{"compound": "Al2AsSb", "space_group": "R3m", "method": "LDA", "volumetric mass density [g/cm^3]": 4.114, "average distance from each atom to its closest neighbor [Å]": 2.496, "cell length a [Å]": 4.148, "c-axis lattice parameter [Å]": 20.37, "mean distance between the aluminum site and the 4 closest atoms [Å]": 2.544}
{"compound": "MoPBr", "space_group": "P-6m2", "method": "PBE+D3(BJ)", "volumetric mass density [g/cm^3]": 6.415, "average distance from each atom to its closest neighbor [Å]": 2.534, "cell length a [Å]": 3.189, "c-axis lattice parameter [Å]": 12.16, "mean distance between the molybdenum site and the 6 closest atoms [Å]": 2.534}
{"compound": "Mo6PtAl", "space_group": "Pm-3, #200", "system": "uniaxial strain ε = +1% along [001]", "method": "PBEsol", "volumetric mass density [g/cm^3]": 10.91, "average distance from each atom to its closest neighbor [Å]": 2.516, "smallest first-neighbour distance of molybdenum [Å]": 2.422, "maximum first-shell Mo–neighbour separation r_max [Å]": 3.046, "average transverse strain [%]": -0.214}
{"compound": "spinel CdGa2O4", "space_group": "Fd-3m, #227", "system": "biaxially strained by -0.5% in the (001) plane", "method": "PBEsol", "volumetric mass density [g/cm^3]": 6.535, "average distance from each atom to its closest neighbor [Å]": 2.028, "smallest first-neighbour distance of gallium [Å]": 2.010, "maximum first-shell Ga–neighbour separation r_max [Å]": 2.022, "relative change in the (001) interplanar spacing [%]": 0.823, "experiment": "unstrained CdGa2O4 (spinel, Fd-3m): density 6.62 g/cm³ (X-ray density)"}
{"compound": "NaLaHf2O6", "space_group": "P4/mmm, #123", "method": "r2SCAN", "volumetric mass density [g/cm^3]": 7.552, "average distance from each atom to its closest neighbor [Å]": 2.192, "cell length a [Å]": 4.052, "c-axis lattice parameter [Å]": 8.234, "mean distance between the hafnium site and the 6 closest atoms [Å]": 2.050}
{"compound": "NiAs-type MoN", "space_group": "P63/mmc", "method": "PBEsol", "volumetric mass density [g/cm^3]": 9.276, "average distance from each atom to its closest neighbor [Å]": 2.153, "cell length a [Å]": 2.893, "c-axis lattice parameter [Å]": 5.433, "mean distance between the molybdenum site and the 6 closest atoms [Å]": 2.153, "experiment": "MoN (hexagonal): density 9.18 g/cm³ (theoretical density)"}
{"compound": "TaRuN2", "space_group": "P3m1, #156", "method": "PBE", "volumetric mass density [g/cm^3]": 10.20, "average distance from each atom to its closest neighbor [Å]": 1.985, "cell length a [Å]": 3.263, "c-axis lattice parameter [Å]": 5.474, "mean distance between the ruthenium site and the 4 closest atoms [Å]": 1.977}
{"compound": "Al3GaN2As2", "space_group": "Fmm2", "method": "PBE", "volumetric mass density [g/cm^3]": 4.181, "average distance from each atom to its closest neighbor [Å]": 2.108, "cell length a [Å]": 7.052, "b [Å]": 7.269, "c-axis lattice parameter [Å]": 10.18, "mean distance between the nitrogen site and the 4 closest atoms [Å]": 2.030}
{"compound": "TaNb3C4", "space_group": "P-6m2, #187", "method": "PBE", "volumetric mass density [g/cm^3]": 7.968, "average distance from each atom to its closest neighbor [Å]": 2.148, "cell length a [Å]": 3.720, "c-axis lattice parameter [Å]": 8.829, "mean distance between the carbon site and the 4 closest atoms [Å]": 2.162}
{"compound": "Pb2BiNbO6", "space_group": "Pmm2, #25", "method": "PBEsol", "volumetric mass density [g/cm^3]": 8.069, "average distance from each atom to its closest neighbor [Å]": 2.078, "cell length a [Å]": 3.904, "b [Å]": 7.921, "c-axis lattice parameter [Å]": 5.405, "first-shell ⟨d⟩ at the Bi site [Å]": 2.220}
{"compound": "AsTe", "space_group": "Fm-3m, #225", "system": "biaxially strained by -1% in the (001) plane", "method": "PBEsol", "volumetric mass density [g/cm^3]": 6.822, "average distance from each atom to its closest neighbor [Å]": 2.896, "smallest first-neighbour distance of tellurium [Å]": 2.896, "maximum first-shell Te–neighbour separation r_max [Å]": 2.939, "relative change in the (001) interplanar spacing [%]": 0.470}
{"compound": "rock-salt YN", "space_group": "Fm-3m", "system": "+1.6% uniaxial strain along [110]", "method": "PBE", "volumetric mass density [g/cm^3]": 5.766, "average distance from each atom to its closest neighbor [Å]": 2.440, "smallest first-neighbour distance of nitrogen [Å]": 2.440, "maximum first-shell N–neighbour separation r_max [Å]": 2.465, "average transverse strain [%]": -0.303, "experiment": "unstrained YN (cubic, Fm-3m): density 5.9 g/cm³ (theoretical density)"}